Computed values

GGA-PBEsol predicts that Cl₆CsRbSn (F4̄3m) has a transverse wave speed cT in a polycrystalline solid of 1.391 km/s and an elastic Debye temperature θD of 148.7 K.